## Fe3NiB2 [Fmm2], (110) surface, 3.6 Å film
GGA-PBEsol results
surface formation energy: 2.8 J m⁻²

## B-phase VO2(001), 12.3 Å thick film
r²SCAN results
remark: doubtful: it includes the strain energy of another functional's geometry
surface formation energy: 0.6 J m⁻²

## FeCoB2(010) [Pmc21, No. 26], 3.9 Å thick film
GGA-PBEsol results
surface formation energy: 3.3 J m⁻²

## CoCu2 [Fm-3m], (110) surface, 9.8 Å film
MACE-MPA-0 (machine-learned potential) results
surface formation energy: 1.0 J m⁻²

## HfO2(100) [P42/nmc, No. 137], 3.6 Å thick film
DFT-LDA results
surface formation energy: 1.2 J m⁻²

## FeCo4(110) [I4/mmm, No. 139], 6.9 Å thick film
GGA-PBEsol results
surface formation energy: 2.9 J m⁻²

## CoNiCu [Imm2], (010) surface, 7.2 Å film
GGA-PBE results
surface formation energy: 2.1 J m⁻²

## L12 YIn3(111), 10.5 Å thick film
r²SCAN results
surface formation energy: 0.7 J m⁻²

## HfZrO4 [I41/a], (110) surface, 5.4 Å film
r²SCAN results
surface formation energy: 1.9 J m⁻²

## NaAlGe(100) [P4/nmm, No. 129], 12.4 Å thick film
optB86b-vdW results
remark: doubtful: it includes the strain energy of another functional's geometry
surface formation energy: 0.7 J m⁻²

## orthorhombic MgSiO3 perovskite(001), 4.7 Å thick film
rigid-ion Morse (force field) results
surface formation energy: 1.8 J m⁻²

## Zr2IrAuSn2(11-20) [R3m, No. 160], 4.5 Å thick film
GGA-PBE results
remark: doubtful: it includes the strain energy of another functional's geometry
surface formation energy: 1.4 J m⁻²

## LiLa2TaO6(010) [P21/c, No. 14], 5.8 Å thick film
vdW-DF-cx results
remark: doubtful: it includes the strain energy of another functional's geometry
surface formation energy: 1.4 J m⁻²

## lithium-intercalated graphite (LiC6), (10-10)-oriented surface, 11.2 Å thick film
rSCAN results
remark: doubtful: it includes the strain energy of another functional's geometry
surface formation energy: 3.9 J m⁻²

## In3PAsSb(11-20) [P3m1, No. 156], 6.5 Å thick film
GGA-PBEsol results
surface formation energy: 0.5 J m⁻²

## Pb4SnSe5(100) [I4/mmm, No. 139], 6.6 Å thick film
GGA-PBE results
surface formation energy: 0.5 J m⁻²

## ordered KCl0.6Br0.4(11-20) [R-3m, No. 166], 4.5 Å thick film
AM05 results
remark: doubtful: it includes the strain energy of another functional's geometry
surface formation energy: 0.2 J m⁻²

## BeZn2S3(11-20) [P3m1, No. 156], 5.5 Å thick film
GGA-PBEsol results
surface formation energy: 0.6 J m⁻²

## MnFe(110) [P4/mmm, No. 123], 8.6 Å thick film
GGA-PBEsol results
remark: doubtful
surface formation energy: 3.9 J m⁻²

## FeCo2(001) [Cmcm, No. 63], 6.1 Å thick film
vdW-DF-cx results
remark: doubtful: it includes the strain energy of another functional's geometry
surface formation energy: 2.8 J m⁻²

## zinc-blende ZnS [F-43m], (110) surface, 7.7 Å film
DFT-LDA results
remark: doubtful: it includes the strain energy of another functional's geometry
surface formation energy: 0.6 J m⁻²

## TiWAl4(010) [Amm2, No. 38], 9.6 Å thick film
r²SCAN+SOC results
remark: doubtful: it includes the strain energy of another functional's geometry
surface formation energy: 1.9 J m⁻²

## hcp Rh(0001) [P63/mmc, No. 194], 15.2 Å thick film
GGA-PBEsol results
surface formation energy: 2.3 J m⁻²

## CdHgSeTe(11-20) [R3m, No. 160], 8.9 Å thick film
PET-OMat-S (machine-learned potential) results
surface formation energy: 0.1 J m⁻²

## CaAgZn [C2/m], (001) surface, 5.3 Å film
GGA-PBEsol results
surface formation energy: 0.7 J m⁻²

## rock-salt RbH [Fm-3m], (110) surface, 10.5 Å film
revPBE+D3(BJ) results
surface formation energy: 0.4 J m⁻²

## C40 CrSi2(0001), 8.5 Å thick film
GGA-PBEsol results
remark: doubtful: it includes the strain energy of another functional's geometry
surface formation energy: 2.2 J m⁻²

## RuCuAl4(11-20) [R-3m, No. 166], 4.1 Å thick film
PET-OMat-S (machine-learned potential) results
surface formation energy: 1.3 J m⁻²

## SnSi2CGe2(100) [Imm2, No. 44], 7.7 Å thick film
GGA-PBEsol results
remark: doubtful: it includes the strain energy of another functional's geometry
surface formation energy: 1.2 J m⁻²

## TaNbAsP(100) [Imm2, No. 44], 8.4 Å thick film
GGA-PBE results
remark: doubtful: it includes the strain energy of another functional's geometry
surface formation energy: 2.4 J m⁻²

## alpha-PbF2(010), 7.7 Å thick film
r²SCAN results
remark: doubtful: it includes the strain energy of another functional's geometry
surface formation energy: 0.3 J m⁻²

## beta-Ge3N4 [P63/m], (0001) surface, 6.2 Å film
GGA-PBE results
surface formation energy: 1.9 J m⁻²